Simulation summary

ordered Si0.5Ge0.5O2 (Pnc2, No. 30); HSE06 (remark: doubtful: it includes the strain energy of another functional's geometry); energy relative to the composition-weighted average of GeO2 and SiO2 in their Pbcn forms 21.08 meV/atom
Si3GeO8 (P2); HSE06 (remark: doubtful: it includes the strain energy of another functional's geometry); energy relative to the composition-weighted average of GeO2 and SiO2 in their Pbcn forms 13.78 meV/atom